DFT results

trigonal HfTi$_4$Te$_{10}$ (hafnium titanium telluride) [P$\bar{3}$m1, No. 164], Se-for-Te substitution (site 5 of 5), 1/30 substitution; rVV10; density of states within about 0.4 eV of the Fermi level 0.545 states/eV per atom
rhombohedral MoRu$_{10}$Co intermetallic [R$\bar{3}$, No. 148]; DFT (r2SCAN); density of states within about 0.4 eV of the Fermi level 1.073 states/eV per atom
rhombohedral Ti$_2$ZrMoC$_4$ (titanium zirconium molybdenum carbide) [R3m, No. 160], Sc-for-Zr substitution, 1/4 substitution; OFR2; density of states within about 0.4 eV of the Fermi level 0.260 states/eV per atom
hexagonal Sc$_{10}$Sb$_3$Te$_3$ [P$\bar{6}$2m, No. 189], I-for-Te substitution, 1/6 substitution; OFR2; density of states within about 0.4 eV of the Fermi level 0.788 states/eV per atom
cubic Ti$_3$Pd intermetallic [Pm$\bar{3}$n, No. 223], Ta-for-Ti substitution, 1/24 substitution; DFT (PBEsol); density of states within about 0.4 eV of the Fermi level 1.261 states/eV per atom
monoclinic PdAu$_3$Al intermetallic [C2/m, No. 12], neutral native Au interstitial, 30-site supercell; DFT (PBEsol); density of states within about 0.4 eV of the Fermi level 0.304 states/eV per atom
triclinic Au$_4$InSi (gold indium silicide) [P$\bar{1}$, No. 2], neutral vacant Au site (site 4 of 4), 36-site supercell; AM05; density of states within about 0.4 eV of the Fermi level 0.314 states/eV per atom
Ti8CN4 [R-3m], neutral N vacancy (site 1 of 2), 26-atom cell; r2SCAN-L; density of states within about 0.4 eV of the Fermi level 0.661 states/eV per atom
Y2Pd4CuGa3 [C222], Ag substituting for Pd (site 2 of 3), 1 in 12; TM; density of states within about 0.4 eV of the Fermi level 0.545 states/eV per atom
tetragonal Hf$_2$Pd$_9$Bi intermetallic [P4/mmm, No. 123], neutral Hf-on-Pd antisite defect (site 2 of 4), 24-site supercell; r2SCAN+SOC; density of states within about 0.4 eV of the Fermi level 0.581 states/eV per atom
Au4Sn3Sb [Pmm2]; DFT (r2SCAN); density of states within about 0.4 eV of the Fermi level 0.419 states/eV per atom
monoclinic Ti$_{11}$Sb$_5$ (titanium antimonide) [C2, No. 5], Bi-for-Sb substitution (site 1 of 2), 1/10 substitution; DFT (r2SCAN); density of states within about 0.4 eV of the Fermi level 0.937 states/eV per atom